Within HSE06, In on the Sn site in orthorhombic Mg6Ag5Sn (space group No. 71) (1/4 substitution) (remark: doubtful) is found to have a DOS within ~0.4 eV of EF of 0.228 states/eV per atom. Within PBEsol, a neutral Ba-site vacancy in orthorhombic BaPd4B (space group No. 62) (24 atoms/cell) is found to have a DOS within ~0.4 eV of EF of 0.329 states/eV per atom.